Simulation summary

NH₂ on Cl/Ir(111) at an Cl precoverage of 7.8 atoms/nm², 1.03 nm² cell by rev-vdW-DF2 (remark: this method missed its lab check on clean surfaces; the layer rearranges into a higher form than its reference, and a lower one may exist; the search may have missed a lower arrangement of the layer) => ΔE_form (ref. NH₃(g) and H₂(g)) 0.02 eV, coverage-induced change in adsorption energy from the clean surface (positive if weaker) 0.52 eV
wurtzite aluminum nitride [#186], hafnium-hafnium pair (Hf_Al–Hf_Al), charge -2, atom: Hf with 5 N at 2.04 to 2.86 Å, part of the defect by HSE06 ΔSCF on r2SCAN geometries (remark: such values missed their lab check, which had only other elements; the frozen core may make Hf's shifts 10 to 20% too large) => Hf 4f core-level binding energy shift relative to substitutional Hf on the Al site in charge state +1 -4.09 eV
aqueous [Te(H₃SiO₄)(OH)₃] complex, seesaw, singlet, ligand bound by 1 O, protonated at O ×3; ligand, in any protonation state: silicate by ωB97M-V/SMD//B3LYP-D4 with no outer waters => Wiberg bond order of the Te–O bond to the ligand 0.47, Te–OH Wiberg bond index (min) 0.62, Te–OH Wiberg bond order (highest value) 0.76
vapor-phase abstraction reaction of CoH(PF₃)₄ with hydrogen atoms producing Co(PF₃)₄ and H₂ by ωB97M-V//ωB97X-D3(BJ) (remark: this method missed its lab check on activation energies; part of the path wasn't followed, so the barrier may be higher) => doublet TS enthalpy relative to isolated reactants (T = 298 K) -79.4 kJ mol⁻¹
gaseous dimethyl ether (Me2O), C atom (bonded to 3 H and O; one of 2 alike), isolated molecule by all-electron r2SCAN ΔSCF on r2SCAN+rVV10 geometries => C 1s chemical shift referenced to the carbon atom bonded to 4 H in the free CH₄ molecule 1.38 eV
non-crystalline In–Ga–Zn oxide with [In]:[Ga]:[Zn] = 2:1:2, O atom (bonded to 2 In and 1 Ga; 3.70 Å from the defect) at an O vacancy holding one H (charge +1; as H on metal; the missing O was bonded to 1 In, 1 Ga and 1 Zn; nearest metals Ga at 1.7 Å, In at 2.3 Å, Zn at 2.4 Å, In at 3.3 Å and Zn at 3.3 Å) by HSE06 on r2SCAN geometries (remark: such values missed their lab check; a learned potential made the glass) => nuclear quadrupole coupling constant C_Q of ¹⁷O 5.33 MHz
HfSiO4 [I41/amd], interstitial Cu by DD-RSH-CAM (remark: a lower state may be missing; the carriers may be the host's own; a further charge may be stable; a charge may not be stable; this method missed its lab check) => highest stable defect charge state 3 e
gas-phase dissociative ionization e⁻ + BMe2Ph → BMePh⁺ + CH3 + 2 e⁻ by PBE0-D3(BJ)//ωB97X-D3(BJ) (remark: not checked against measurements) => minimum energy thermochemically required for the reaction at 0 K 10.06 eV